Calculated properties

Q: What does PET-MAD-S 1.6 (machine-learned potential) give for hexagonal ScAl$_2$P$_3$ [P$\bar{6}$m2, hexagonal]?
A: The formation energy is -0.77 eV per atom.

In experiments on ZrSiO4 (α, I41/amd), the density is 4.7 g/cm³.
Q: What does GGA-PBEsol give for orthorhombic zirconium(IV) silicate (ZrSiO$_4$) [Pmc2$_1$, orthorhombic]?
A: The density is 2.960 g/cm³, the mean distance to the nearest neighbour is 1.754 Å, the lattice constant a is 5.966 Å, the lattice constant b is 8.256 Å, the lattice constant c is 4.176 Å and the mean distance from Zr to its 4 nearest neighbours is 2.022 Å.

Task: estimate the PET-OMat-S (machine-learned potential) result for the (100) surface of PdNiGe [Pmn21] (3.9 Å film).
Answer: surface energy 1.29 J/m²

Q: What does r²SCAN give for neutral antisite Ta on the Sc sublattice (Ta$_{\mathrm{Sc}}$) in wolframite-type scandium orthotantalate (24-atom cell) (remark: doubtful)?
A: The largest spin moment on one atom is 0.551 μB.

Q: What does r²SCAN give for Y2Sc4In2CN7 [I-42m] (middle pair) (remark: doubtful: the moment doesn't fit the electron count, so bands are partly filled on this k-mesh)?
A: The net spin moment of the cell is 1.185 μB and the largest spin moment on one atom is 0.230 μB.

Experimentally, SiC (P63mc) has a formation enthalpy of -66.6 kJ/mol, or -0.345 eV/atom (4H).
Q: What does GGA-PBEsol give for 4H-carborundum [P6$_3$mc, hexagonal]?
A: The formation energy is -0.27 eV per atom.

Q: What does PET-OMat-S (machine-learned potential) give for Ga-site Si (Si$_{\mathrm{Ga}}$) in trigonal BaGa$_2$H$_2$ [P$\bar{3}$m1, trigonal] (1 in 12)?
A: The substitution energy is 0.28 eV.

Task: estimate the GGA-PBE result for the (101) surface of tetragonal TlInSe2 [I4/mcm] (5.2 Å film) (remark: doubtful: it includes the strain energy of another functional's geometry).
Answer: surface energy 0.13 J/m²